DFT results

compound; system; theory; remark; smallest Ru-N spacing around the Ru solute [Å]; smallest Ru-Si spacing around the Ru solute [Å]; smallest Ru-Cu spacing around the Ru solute [Å]; Bader charge on the Ru solute atom [e]; Hirshfeld-partitioned magnetic moment of solute Ru [μ_B]; V_Voronoi of the Ru solute [Å3]
interfacial Ru in the Cu(111)/Si₃N₄(0001) coincidence interface (beta polymorph of Si₃N₄); ground-state solute site, one solute per 0.50 nm² of interface, lattice-matched at 9:1 surface cells with a 0° twist, Si₃N₄ strained by -0.3% and -0.3%; r²SCAN; an idealized interface, with no sites tried inside the Si3N4; 2.05; 2.43; 2.47; -0.13; 0.00; 12.6